Computed values

According to B2GP-PLYP-D3(BJ)//ωB97X-D3(BJ), the gas-phase dissociative electron attachment e⁻ + VHEt3 → VHEt2 + C2H5⁻ (remark: not checked against measurements) has a thermochemical onset at 0 K of 2.29 eV.
According to r²SCAN+rVV10//rev-vdW-DF2, Al(N(CH3)2)3Cl on Al-terminated Ni2Al3(10-11) (remark: the same calculation in rev-vdW-DF2 missed its lab check) has a ΔEf (vs. Al(s), CH4(g), NH3(g), HCl(g), H2(g)) of 0.49 eV.
At the PBEsol on HSE06 geometries level, the complex formed by a nitrogen substitutional on oxygen and a niobium substitutional on zirconium (N_O–Nb_Zr) in monoclinic ZrO2 (charge +1, spin 1/2, on the O site with 3 Zr at a mean 2.09 Å, about C1 symmetry, nucleus: O with 3 Zr at 2.06 to 2.15 Å, 2.82 Å from the atom with the most spin) (remark: this charge is never the stable one) shows a ¹⁷O isotropic hyperfine coupling constant of -4.04 MHz, an anisotropic ¹⁷O hyperfine coupling constant b (A∥ = a + 2b) of -5.23 MHz, a ¹⁷O CQ of 0.73 MHz and a ∫(ρ↑ − ρ↓) dV over the atom's Voronoi cell of 0.033 electrons.
At the HISS + transition-state theory with a kT/h prefactor level, a Si DB (back bonds: 2 Ge, 1 Si) near the HfO2/SiO2/Si0.75Ge0.25(001) interface (Si0.75Ge0.25 pseudomorphic to Si) (0.6 Å into the Si0.75Ge0.25 from interface 4, the lower (001) face of Si0.75Ge0.25 against SiO2, total charge 0, reaction: Si-F → bare Si + F in a nearby bond) (remark: one path at one site in one model; more than one step, with one saddle converged; not checked against measurements) shows a forward rate per second, log10, at T = 125 °C of -21.5, a forward rate per second, log10, at T = 400 °C of -7.2, a log10 k_rev [s⁻¹] at 125 °C of 3.9 and a log10 k_rev [s⁻¹] at 400 °C of 7.8.
At the rev-vdW-DF2 on r²SCAN+rVV10 geometries level, a single H2 molecule on a pristine free-standing 1H-WS2 monolayer (remark: r2SCAN+rVV10 missed its lab check on the few such cases measured; bonds of the sheet break open; one such state, which may not be the lowest) shows an energy relative to the free gas, dissociated and chemisorbed of 2.84 eV.
At the TASK level, the S_Si point defect near the Si3N4/Si(001) interface (3.3 Å into the Si from interface 1) (remark: one site in one model; the same calculation in HSE06 missed its lab check) shows a trap energy ET − EV for the +2/+1 transition, referenced to the Si valence band of 0.76 eV and a trap energy ET − EV for the +1/0 transition, referenced to the Si valence band of 0.95 eV.
At the HSE06 ΔSCF on r²SCAN geometries level, an O atom (neighbours Ga at 1.84 Å (which has 4 O), Ga at 1.85 Å (5 O), Zn at 2.09 Å (4 O)) in Ga-Zn-O in the amorphous phase (Ga:Zn at. ratio 2:1) (defect-free, quenched sample 4) (remark: not checked against measurements; a learned potential made the glass) shows an O 1s core-level binding energy shift relative to the O average in the defect-free film of -0.25 eV.
According to LAK on r²SCAN geometries, a Zn atom (bonded to 4 O; 3.62 Å from the defect) at an O vacancy holding two H (charge +2; as one H on metal and a hydroxyl; the missing O was bonded to 4 Zn; nearest metals Zn at 1.9 Å, Zn at 1.9 Å, Zn at 2.3 Å, Zn at 2.9 Å and Zn at 3.1 Å) in Ga-Zn-O in the amorphous phase (Ga:Zn at. ratio 1:5) (remark: such values missed their lab check; a learned potential made the glass) has a C_Q (e²qQ/h) of ⁶⁷Zn of 15.6 MHz.